DFT results

Formula; Space group; Case; Method; Remark; p-orbital spin population in the atom's PAW sphere [electrons]
HfZrO4; Pc; F on O's site next to N on O's site, polar orthorhombic phase, Hf and Zr in alternate (001) planes, charge +1, spin 1/2, on the O site with 1 Hf and 2 Zr at a mean 2.11 Å and the O site with 2 Hf and 1 Zr at a mean 2.11 Å, about C1 symmetry, nucleus: O with 2 Hf at 2.14 to 2.23 Å and 2 Zr at 2.14 to 2.26 Å, 2.79 Å from the atom with the most spin; hybrid DFT (HSE06); this charge is never the stable one; 0.019
α-Al2O3; -; Ir interstitial defect, charge +2, spin 1/2, about Ci symmetry, nucleus: O with 4 Al at 1.88 to 2.08 Å and 1 Ir at 2.22 Å, 2.22 Å from the atom with the most spin, mean of 2 alike; hybrid DFT (HSE06); -; 0.122
wurtzite GaN; -; Mg atom occupying a Ga lattice site paired with a Li atom occupying a Ga lattice site, charge -1, spin 1, about Cs symmetry, nucleus: N with 3 Ga at 1.96 Å and 1 Li at 2.27 Å, 3.55 Å from the atom with the most spin; hybrid DFT (HSE06); -; 0.509
HfO2; Pca21; La on Hf's site next to Ta on Hf's site, charge +1, spin 1/2, about C1 symmetry, nucleus: O with 3 Hf at 2.03 to 2.15 Å, 4.54 Å from the atom with the most spin; hybrid DFT (HSE06); "a lower, rearranged state exists; the electron may be partly the host's own"; 0.018
α-quartz GeO2; P3_121; O-site vacancy paired with a F atom occupying an O lattice site, charge 0, spin 1/2, about C1 symmetry, nucleus: O with 2 Ge at 1.76 to 1.77 Å, 4.38 Å from the atom with the most spin; hybrid DFT (HSE06); this charge is never the stable one; 0.021
monoclinic ZrO2; P2_1/c; O-site vacancy paired with a Ca atom occupying a Zr lattice site, charge +1, spin 1/2, on the O site with 3 Zr at a mean 2.09 Å, about C1 symmetry, nucleus: O with 3 Zr at 2.03 to 2.17 Å, 2.96 Å from the atom with the most spin; hybrid DFT (HSE06); this charge is never the stable one; 0.018
wurtzite AlN; P63mc; vanadium (V, which isn't a vacancy) on Al's site, charge +1, spin 1/2, about Cs symmetry, nucleus: N with 1 V at 1.91 Å and 3 Al at 1.92 to 1.93 Å, 1.91 Å from the atom with the most spin, mean of 3 alike; hybrid DFT (HSE06); sensitive to the k-mesh; -0.007